DFT results

When the reaction 1/2 S2(g) → S(surface) on originally adsorbate-free Ge(100) with buckled dimer rows in p(2×2) order, with 1.6 S nm⁻² added by adsorption (1.28 nm^2 surface supercell) is calculated with RPBE//r2SCAN+rVV10 (remark: r2SCAN+rVV10 missed its lab check on metals; a rebuilt layer, which a real surface needn't reach), the coverage-averaged reaction energy, 0 → this coverage is -1.46 eV and the mean ΔE_rxn from 0.8 nm⁻² up to this coverage is -1.82 eV.
We ran RPBE//r2SCAN+rVV10 on the reaction O(surface) + H2S(g) → S(surface) + H2O(g) on initially clean MgO(100) with 5.7 nm⁻² O exchanged for S (1.41 nm^2 surface supercell) (remark: not checked against measurements; a rebuilt layer, which a real surface needn't reach) and found that its coverage-averaged reaction energy, 0 → this coverage is 0.63 eV and its mean ΔE_rxn from 2.8 nm⁻² up to this coverage is 0.85 eV.
We ran RPBE//r2SCAN+rVV10 on the reaction NH3(g) → N(surface) + 3/2 H2(g) on Rh(111) slab, initially bare, with N surface coverage of 5.4 atoms per square nanometre (0.75 nm^2 surface supercell) (remark: r2SCAN+rVV10 missed its lab check; r2SCAN+rVV10's magnetism here may be an artefact) and found that its coverage-averaged reaction energy, 0 → this coverage is 0.91 eV.
We ran RPA@PBEsol//r2SCAN+rVV10 on the reaction HF(g) → HF(surface, split or whole) on α-quartz SiO2(10-10) with 7.6 vicinal silanols per nm², after adsorbing 6.1 HF per nm² (1.31 nm² cell) (remark: not checked against measurements) and found that its coverage-averaged reaction energy, 0 → this coverage is -0.67 eV.
We ran r2SCAN+rVV10 on the reaction F(g) → F(surface) on bare GaN(10-10) following fluorine adsorption, 8.1 × 10¹⁴ cm⁻² F added (0.99 nm^2 surface supercell) (remark: not checked against measurements; a rebuilt layer, which a real surface needn't reach) and found that its coverage-averaged reaction energy, 0 → this coverage is -4.45 eV.
When the reaction 1/2 O2(g) → O(surface) on bare InP(110) following oxygen adsorption, 2.0 × 10¹⁴ cm⁻² O added (1.47 nm^2 surface supercell) is calculated with rev-vdW-DF2//r2SCAN+rVV10 (remark: r2SCAN+rVV10 missed its lab check on metals; a rebuilt layer, which a real surface needn't reach), the coverage-averaged reaction energy, 0 → this coverage is -2.79 eV and the mean ΔE_rxn from 0.7 nm⁻² up to this coverage is -3.29 eV.
We ran RPBE//r2SCAN+rVV10 on the reaction I(g) → I(surface) on originally adsorbate-free Si(100) with buckled dimer rows in p(2×2) order, with 8.5 I nm⁻² added by adsorption (1.18 nm^2 surface supercell) (remark: r2SCAN+rVV10 missed its lab check on metals; a rebuilt layer, which a real surface needn't reach) and found that its coverage-averaged reaction energy, 0 → this coverage is -1.86 eV.
When the reaction H(g) → H(surface) on 4H-SiC(000-1), with one H on each top C atom, after adsorbing 12.2 H per nm² (0.98 nm² cell) is calculated with rev-vdW-DF2//r2SCAN+rVV10 (remark: r2SCAN+rVV10 missed its lab check on metals; a rebuilt layer, which a real surface needn't reach; on the hexagonally stacked one of this polytype's two terraces), the coverage-averaged reaction energy, 0 → this coverage is -2.32 eV.
When the reaction N(g) → N(surface) on clean CoSi2(111) (Si-Co-Si trilayer at the surface) after uptake of 16.4 N/nm² (1.10 nm^2 surface supercell) is calculated with rev-vdW-DF2//r2SCAN+rVV10 (remark: not checked against measurements; a rebuilt layer, which a real surface needn't reach; r2SCAN+rVV10's magnetism here may be an artefact), the coverage-averaged reaction energy, 0 → this coverage is -6.40 eV.
When the reaction O(surface) + F2(g) → 2 F(surface) + 1/2 O2(g) on initially clean monoclinic WO3(001) with 3.7 O per nm² each replaced by 2 F (1.08 nm^2 surface supercell) is calculated with HSE06//r2SCAN+rVV10 (remark: not checked against measurements; a rebuilt layer, which a real surface needn't reach), the coverage-averaged reaction energy, 0 → this coverage is -3.74 eV.
When the reaction NH3(g) → N(surface) + 3/2 H2(g) on Nb(110) slab, initially bare, with N surface coverage of 6.5 atoms per square nanometre (0.92 nm^2 surface supercell) is calculated with RPBE//r2SCAN+rVV10 (remark: r2SCAN+rVV10 missed its lab check; a rebuilt layer, which a real surface needn't reach), the coverage-averaged reaction energy, 0 → this coverage is -1.34 eV.
When the reaction O(surface) + Cl2(g) → 2 Cl(surface) + 1/2 O2(g) on initially bare (111) surface of Cu2O after replacing 2.4 O per nm² with 2 Cl each (1.24 nm^2 surface supercell) is calculated with r2SCAN+rVV10 (remark: not checked against measurements; a rebuilt layer, which a real surface needn't reach), the coverage-averaged reaction energy, 0 → this coverage is -2.18 eV.
When the reaction HF(g) → HF(surface, split or whole) on rearranged form of fluorinated α-Al2O3(1-102), with terminal F and bridging F, after adsorbing 1.6 HF per nm² (1.22 nm^2 surface supercell) is calculated with r2SCAN+rVV10 (remark: not checked against measurements; a rebuilt layer, which a real surface needn't reach), the coverage-averaged reaction energy, 0 → this coverage is -1.61 eV and the mean ΔE_rxn from 0.8 nm⁻² up to this coverage is -2.29 eV.
When the reaction F(g) → F(surface) on C54-type TiSi2(001), clean and reconstructed, after F adsorption at 0.6 nm⁻² (1.57 nm^2 surface supercell) is calculated with rev-vdW-DF2//r2SCAN+rVV10 (remark: not checked against measurements; a rebuilt layer, which a real surface needn't reach), the coverage-averaged reaction energy, 0 → this coverage is -5.58 eV.
We ran rev-vdW-DF2//r2SCAN+rVV10 on the reaction H(g) → H(surface) on initially bare rutile SnO2(110), after adsorbing 4.7 H per nm² (1.29 nm² cell) (remark: not checked against measurements; a rebuilt layer, which a real surface needn't reach; electrons probably enter the slab's conduction band, so it's sensitive to the cell and method; sensitive to the slab's thickness) and found that its coverage-averaged reaction energy, 0 → this coverage is -3.33 eV.
We ran rev-vdW-DF2//r2SCAN+rVV10 on the reaction H2S(g) → S(surface) + H2(g) on W(110) slab, initially bare, with S surface coverage of 3.5 atoms per square nanometre (0.85 nm^2 surface supercell) (remark: r2SCAN+rVV10 missed its lab check) and found that its coverage-averaged reaction energy, 0 → this coverage is -3.16 eV.
We ran r2SCAN+rVV10 on the reaction 1/2 O2(g) → O(surface) on O-covered cubic TaN(100) at a coverage of 10.4 O atoms/nm², starting from the clean surface (0.77 nm^2 surface supercell) (remark: not checked against measurements; a lower structure may exist; a rebuilt layer, which a real surface needn't reach; r2SCAN+rVV10's magnetism here may be an artefact; the slab may be too thin; the starting surface has a lower form) and found that its coverage-averaged reaction energy, 0 → this coverage is -4.56 eV and its mean ΔE_rxn from 7.8 nm⁻² up to this coverage is -5.01 eV.
When the reaction Br(g) → Br(surface) on initially bare Ru(10-10), after adsorbing 4.4 Br per nm² (0.92 nm² cell) is calculated with RPBE//r2SCAN+rVV10 (remark: r2SCAN+rVV10 missed its lab check; r2SCAN+rVV10's magnetism here may be an artefact), the coverage-averaged reaction energy, 0 → this coverage is -3.18 eV.
When the reaction 1/2 H2(g) → H(surface) on Co(0001) slab, initially bare, with H surface coverage of 9.5 atoms per square nanometre (0.63 nm^2 surface supercell) is calculated with rev-vdW-DF2//r2SCAN+rVV10 (remark: r2SCAN+rVV10 missed its lab check), the coverage-averaged reaction energy, 0 → this coverage is -0.56 eV and the mean ΔE_rxn from 6.3 nm⁻² up to this coverage is -0.60 eV.
We ran r2SCAN+rVV10 on the reaction N(surface) + 3 HBr(g) → 3 Br(surface) + NH3(g) on β-Si3N4(10-10) (bare starting surface) after loss of 2.3 N/nm² and uptake of 3 Br per N lost (1.32 nm^2 surface supercell) (remark: not checked against measurements; a rebuilt layer, which a real surface needn't reach) and found that its coverage-averaged reaction energy, 0 → this coverage is -4.86 eV and its mean ΔE_rxn from 1.5 nm⁻² up to this coverage is -3.57 eV.
We ran RPBE//r2SCAN+rVV10 on the reaction H(g) → H(surface) on bare GaAs(110) following hydrogen adsorption, 11.8 × 10¹⁴ cm⁻² H added (1.35 nm^2 surface supercell) (remark: r2SCAN+rVV10 missed its lab check on metals; a rebuilt layer, which a real surface needn't reach) and found that its coverage-averaged reaction energy, 0 → this coverage is -2.18 eV.
When the reaction 1/2 S2(g) → S(surface) on Mo(211) slab, initially bare, with S surface coverage of 16.5 atoms per square nanometre (0.97 nm^2 surface supercell) is calculated with r2SCAN+rVV10 (remark: this method missed its lab check; a rebuilt layer, which a real surface needn't reach; r2SCAN+rVV10's magnetism here may be an artefact), the coverage-averaged reaction energy, 0 → this coverage is -2.58 eV and the mean ΔE_rxn from 12.4 nm⁻² up to this coverage is -1.50 eV.
We ran rev-vdW-DF2//r2SCAN+rVV10 on the reaction 1/2 H2(g) → H(surface) on Ag(111) slab, initially bare, with H surface coverage of 3.5 atoms per square nanometre (0.86 nm^2 surface supercell) (remark: r2SCAN+rVV10 missed its lab check) and found that its coverage-averaged reaction energy, 0 → this coverage is 0.18 eV and its mean ΔE_rxn from 1.2 nm⁻² up to this coverage is 0.16 eV.
When the reaction O(surface) + Br2(g) → 2 Br(surface) + 1/2 O2(g) on rearranged form of bare monoclinic ZrO2(001), after replacing 0.9 O per nm² by 2 Br each (1.07 nm² cell) is calculated with HSE06//r2SCAN+rVV10 (remark: not checked against measurements), the coverage-averaged reaction energy, 0 → this coverage is -1.08 eV.
When the reaction HF(g) → HF(surface, split or whole) on fluorinated monoclinic HfO2(001) with a bridging F density of 7.6 nm⁻², after HF adsorption at 7.6 nm⁻² (1.05 nm^2 surface supercell) is calculated with HSE06//r2SCAN+rVV10 (remark: not checked against measurements; a rebuilt layer, which a real surface needn't reach; the starting surface has a lower form), the coverage-averaged reaction energy, 0 → this coverage is -1.17 eV and the mean ΔE_rxn from 5.7 nm⁻² up to this coverage is -0.91 eV.
We ran r2SCAN+rVV10 on the reaction 1/2 Cl2(g) → Cl(surface) on Si0.5Ge0.5(100) p(2×2) buckled-dimer surface with 8.2 Cl atoms nm⁻² adsorbed on the initially clean surface (1.23 nm^2 surface supercell) (remark: this method missed its lab check on metals; a rebuilt layer, which a real surface needn't reach; one random arrangement of the alloy) and found that its coverage-averaged reaction energy, 0 → this coverage is -2.33 eV and its mean ΔE_rxn from 6.5 nm⁻² up to this coverage is -1.56 eV.
We ran rev-vdW-DF2//r2SCAN+rVV10 on the reaction 1/2 F2(g) → F(surface) on bare ZrN(100) following fluorine adsorption, 28.6 × 10¹⁴ cm⁻² F added (0.84 nm^2 surface supercell) (remark: not checked against measurements; a rebuilt layer, which a real surface needn't reach; its electronic state is in doubt; the slab may be too thin) and found that its coverage-averaged reaction energy, 0 → this coverage is -4.04 eV and its mean ΔE_rxn from 19.1 nm⁻² up to this coverage is -3.73 eV.
When the reaction 1/2 Cl2(g) → Cl(surface) on bare In0.5Ga0.5As(110) following chlorine adsorption, 1.4 × 10¹⁴ cm⁻² Cl added (1.46 nm^2 surface supercell) is calculated with rev-vdW-DF2//r2SCAN+rVV10 (remark: r2SCAN+rVV10 missed its lab check on metals; a rebuilt layer, which a real surface needn't reach; the alloy is an ordered stand-in), the coverage-averaged reaction energy, 0 → this coverage is -1.74 eV.
We ran rev-vdW-DF2//r2SCAN+rVV10 on the reaction Cl(g) → Cl(surface) on Ir(100) slab, initially bare, with Cl surface coverage of 0.9 atoms per square nanometre (1.18 nm^2 surface supercell) (remark: r2SCAN+rVV10 missed its lab check) and found that its coverage-averaged reaction energy, 0 → this coverage is -3.49 eV.
When the reaction O(surface) + Br2(g) → 2 Br(surface) + 1/2 O2(g) on SrO-terminated tetragonal SrTiO3(001), initially bare, with 0.8 O per nm² each replaced by 2 Br (1.21 nm^2 surface supercell) is calculated with rev-vdW-DF2//r2SCAN+rVV10 (remark: not checked against measurements), the coverage-averaged reaction energy, 0 → this coverage is -2.06 eV.
We ran r2SCAN+rVV10 on the reaction O(surface) + 2 HF(g) → 2 F(surface) + H2O(g) on rearranged form of fluorinated hexagonal La2O3(0001), with F, after replacing 1.7 O per nm² by 2 F each (1.20 nm² cell) (remark: not checked against measurements) and found that its coverage-averaged reaction energy, 0 → this coverage is -2.18 eV and its mean ΔE_rxn from 0.8 nm⁻² up to this coverage is -2.41 eV.
When the reaction HCl(g) → HCl(surface, split or whole) on hydroxylated bixbyite Y2O3(111) slab with 3.1 OH_br per nm² plus 1.0 adsorbed HCl per nm² (1.94 nm^2 surface supercell) is calculated with r2SCAN+rVV10 (remark: not checked against measurements; a rebuilt layer, which a real surface needn't reach), the coverage-averaged reaction energy, 0 → this coverage is -2.77 eV and the mean ΔE_rxn from 0.5 nm⁻² up to this coverage is -2.59 eV.